Computed values

compound & symmetry & system & functional & remark & result \\
\hline
NaLiAu2F8 & C2/m & +3.6% biaxial strain in the (001) plane, other dimensions held & HSE06 & - & mean nearest-neighbor separation 1.956 Å; shortest F–neighbor distance in the first coordination shell 1.912 Å; maximum first-shell bond length around fluorine 1.934 Å \\
ScAgCuGa & F-43m & - & vdW-DF-cx & doubtful: it includes the strain energy of another functional's geometry & E$_{form}$ -0.34 eV/atom \\